DFT results

compound	space group	theory	result
Li2C2O4	C2/m, monoclinic	G0W0 with the Bethe-Salpeter equation (from r2SCAN)	G0W0-BSE energy of the first direct exciton 4.00 eV; calculated binding energy of the exciton associated with the optical gap 2.99 eV
Cs2NaTaTe4	C2	G0W0 with the Bethe-Salpeter equation (from r2SCAN)	G0W0-BSE energy of the first direct exciton 2.07 eV; S1 exciton binding energy on the G₀W₀ band structure 0.79 eV
K2NaAlP2	Ibam, orthorhombic	G0W0 with the Bethe-Salpeter equation (from r2SCAN)	G0W0-BSE energy of the first direct exciton 2.78 eV; calculated binding energy of the exciton associated with the optical gap 0.29 eV
sulvanite Cu3NbS4	-	G0W0 with the Bethe-Salpeter equation (from r2SCAN)	G0W0-BSE energy of the first direct exciton 2.39 eV; calculated binding energy of the exciton associated with the optical gap 0.44 eV
K2ZrSiO5	Cmcm, orthorhombic	G0W0 with the Bethe-Salpeter equation (from r2SCAN)	G0W0-BSE energy of the first direct exciton 5.22 eV; calculated binding energy of the exciton associated with the optical gap 1.33 eV
Ba2SrCl6	Immm, orthorhombic	G0W0 with the Bethe-Salpeter equation (from r2SCAN)	G0W0-BSE energy of the first direct exciton 7.40 eV; calculated binding energy of the exciton associated with the optical gap 0.92 eV
LiLa2VO6	R-3, rhombohedral	G0W0 with the Bethe-Salpeter equation (from r2SCAN)	G0W0-BSE energy of the first direct exciton 2.66 eV; calculated binding energy of the exciton associated with the optical gap 0.81 eV
ScHS2	Cmc21, orthorhombic	G0W0 with the Bethe-Salpeter equation (from r2SCAN)	G0W0-BSE energy of the first direct exciton 3.19 eV; calculated binding energy of the exciton associated with the optical gap 0.35 eV
quartz-type BPO4	P3121, trigonal	G0W0 with the Bethe-Salpeter equation (from r2SCAN)	G0W0-BSE energy of the first direct exciton 10.12 eV; calculated binding energy of the exciton associated with the optical gap 1.06 eV
rutile SnO2	P42/mnm, tetragonal	G0W0 with the Wannier-Mott model (from r2SCAN)	G0W0-BSE energy of the first direct exciton 3.26 eV
NaBa2TcH6	Fm-3m	G0W0 with the Bethe-Salpeter equation (from r2SCAN)	G0W0-BSE energy of the first direct exciton 1.71 eV; calculated binding energy of the exciton associated with the optical gap 0.74 eV
MgGa2S4	I-4	G0W0 with the Wannier-Mott model (from r2SCAN)	G0W0-BSE energy of the first direct exciton 4.46 eV
CdInCl3	Pnma, orthorhombic	G0W0 with the Bethe-Salpeter equation (from r2SCAN)	G0W0-BSE energy of the first direct exciton 3.84 eV; calculated binding energy of the exciton associated with the optical gap 0.36 eV
Cs2LiRhCl6	P-3m1, trigonal	G0W0 with the Bethe-Salpeter equation (from r2SCAN)	G0W0-BSE energy of the first direct exciton 1.91 eV; S1 exciton binding energy on the G₀W₀ band structure 2.32 eV
CsAlI4	I-4, tetragonal	G0W0 with the Bethe-Salpeter equation (from r2SCAN)	G0W0-BSE energy of the first direct exciton 4.92 eV; calculated binding energy of the exciton associated with the optical gap 1.14 eV
BaCaAsH	P-6m2, hexagonal	G0W0 with the Wannier-Mott model (from r2SCAN)	G0W0-BSE energy of the first direct exciton 2.25 eV
VO(PO4)	C2, monoclinic	G0W0 with the Bethe-Salpeter equation (from r2SCAN)	G0W0-BSE energy of the first direct exciton 2.80 eV; calculated binding energy of the exciton associated with the optical gap 0.97 eV
Sr2MgP2	Cmc21, orthorhombic	G0W0 with the Bethe-Salpeter equation (from r2SCAN)	G0W0-BSE energy of the first direct exciton 2.36 eV; calculated binding energy of the exciton associated with the optical gap 0.22 eV
RbYO2	R-3m, rhombohedral	G0W0 with the Bethe-Salpeter equation (from r2SCAN)	G0W0-BSE energy of the first direct exciton 5.60 eV; calculated binding energy of the exciton associated with the optical gap 0.58 eV
BaAlH5	Pna21, orthorhombic	G0W0 with the Bethe-Salpeter equation (from r2SCAN)	G0W0-BSE energy of the first direct exciton 4.51 eV; calculated binding energy of the exciton associated with the optical gap 0.37 eV
LiPO3	C2/c, monoclinic	G0W0 with the Bethe-Salpeter equation (from r2SCAN)	G0W0-BSE energy of the first direct exciton 8.86 eV; calculated binding energy of the exciton associated with the optical gap 1.18 eV
KH4F5	P422, tetragonal	G0W0 with the Bethe-Salpeter equation (from r2SCAN)	G0W0-BSE energy of the first direct exciton 10.86 eV; calculated binding energy of the exciton associated with the optical gap 2.47 eV
InSnBr3	Cmcm, orthorhombic	G0W0 with the Wannier-Mott model (from r2SCAN)	G0W0-BSE energy of the first direct exciton 2.95 eV
BaSe	Cmcm, orthorhombic	G0W0 with the Wannier-Mott model (from r2SCAN)	G0W0-BSE energy of the first direct exciton 3.07 eV
Y(BH4)Br2	I222, orthorhombic	G0W0 with the Bethe-Salpeter equation (from r2SCAN)	G0W0-BSE energy of the first direct exciton 5.00 eV; calculated binding energy of the exciton associated with the optical gap 1.03 eV
BeGa2S4	I-4, tetragonal	G0W0 with the Wannier-Mott model (from r2SCAN)	G0W0-BSE energy of the first direct exciton 4.35 eV
Y3Cu3Sb4	I-43d, cubic	G0W0 with the Wannier-Mott model (from r2SCAN)	G0W0-BSE energy of the first direct exciton 0.77 eV
Sc3Cu3Sb4	I-43d, cubic	G0W0 with the Wannier-Mott model (from r2SCAN)	G0W0-BSE energy of the first direct exciton 0.70 eV
pyrochlore KTaO3	-	G0W0 with the Bethe-Salpeter equation (from r2SCAN)	G0W0-BSE energy of the first direct exciton 5.04 eV; calculated binding energy of the exciton associated with the optical gap 0.49 eV
CsAgH2	I-42d, tetragonal	G0W0 with the Wannier-Mott model (from r2SCAN)	G0W0-BSE energy of the first direct exciton 3.52 eV
BeMoO4	I-4, tetragonal	G0W0 with the Bethe-Salpeter equation (from r2SCAN)	G0W0-BSE energy of the first direct exciton 4.46 eV; calculated binding energy of the exciton associated with the optical gap 2.84 eV
K2AgAuCl6	C2/m, monoclinic	G0W0 with the Wannier-Mott model (from r2SCAN)	G0W0-BSE energy of the first direct exciton 0.99 eV